DFT results

Task: estimate the r²SCANh, of the electrons alone, at long wavelengths result for BYNO [Fm-3m].
Answer: Δn 0.000 and refractive index 2.057

Task: estimate the HSEsol, of the electrons alone, at long wavelengths result for MgZn3S4 [P-43m].
Answer: Δn 0.000 and refractive index 2.204

Q: What does HSE06, of the electrons alone, at long wavelengths give for barium indate [Ima2]?
A: The Δn is 0.062 and the refractive index is 1.963.

Task: estimate the HSE06, on the structure from r²SCAN, of the electrons alone, at long wavelengths result for Sr2Mn2O5 [Pbam].
Answer: Δn 0.023 and refractive index 2.211

Task: estimate the r²SCAN, of the electrons alone, at long wavelengths result for GaAlSb2 [R3m].
Answer: Δn 0.041 and refractive index 3.562

Task: estimate the HSE06, of the electrons alone, at long wavelengths result for Li2BaGeS4 [I-42m].
Answer: Δn 0.010 and refractive index 2.092

Q: What does r²SCAN0, of the electrons alone, at long wavelengths give for Sr3GeO5 [P4/ncc]?
A: The Δn is 0.018 and the refractive index is 1.750.

Task: estimate the B3LYP, of the electrons alone, at long wavelengths result for copper aluminum ditelluride [I-42d].
Answer: Δn 0.001 and refractive index 2.750
When CuAlTe2 (I-42d) is measured, the refractive index is 3.3 (chalcopyrite).

Q: What does r²SCAN, of the electrons alone, at long wavelengths give for Y2CrO6 [I-42m]?
A: The Δn is 0.025 and the refractive index is 2.013.

Q: What does HSE06, of the electrons alone, at long wavelengths give for TaO(AsO4) [Pnma]?
A: The Δn is 0.074 and the refractive index is 1.808.

Task: estimate the r²SCAN, of the electrons alone, at long wavelengths result for strontium pyroniobate [P-1].
Answer: Δn 0.070 and refractive index 1.935
When Sr2Nb2O7 (Cmc21) is measured, the refractive index is 2.17 (at 589 nm, greatest principal value).

Task: estimate the r²SCANh, of the electrons alone, at long wavelengths result for Na3AgSn2O6 [C2/m].
Answer: Δn 0.219 and refractive index 1.863

Q: What does r²SCAN, of the electrons alone, at long wavelengths give for RbCuO2 [Cmcm]?
A: The Δn is 0.863 and the refractive index is 1.896.

Task: estimate the HSE06, of the electrons alone, at long wavelengths result for LaCuW2O8 [P-1].
Answer: Δn 0.130 and refractive index 2.028

Task: estimate the r²SCANh, of the electrons alone, at long wavelengths result for orthorhombic calcium hafnate.
Answer: Δn 0.014 and refractive index 1.978

Q: What does r²SCAN, of the electrons alone, at long wavelengths give for silver tetraiodomercurate [P-42m]?
A: The Δn is 0.026 and the refractive index is 2.280.